{"compound": "rhombohedral Ti₂AlC", "space_group": "R3̄m, #166", "method": "PBEsol+DMFT", "largest lasting moment of a d shell in the paramagnet [μB]": 0.074, "largest instantaneous moment of a d shell [μB]": 1.550, "mass enhancement of the quasiparticles": 1.099}
{"compound": "BaLaAuTe3", "space_group": "Cmcm", "method": "PBEsol", "electron effective mass [m_e]": 0.52}
{"compound": "tetragonal BaLa₂YRu", "space_group": "P4/mmm, #123", "method": "MACE-MPA-0 (machine-learned potential)", "volume [Å³/atom]": 36.1}
{"compound": "trigonal Sc₂O₂Te", "space_group": "P3̄m1, #164", "method": "PET-OMAD-S (machine-learned potential)", "elastic constant C44 [GPa]": 70.90, "Poisson's ratio (Hill average)": 0.294, "longitudinal speed of sound in a polycrystal [km/s]": 6.124, "transverse speed of sound in a polycrystal [km/s]": 3.306, "elastic Debye temperature [K]": 440.2}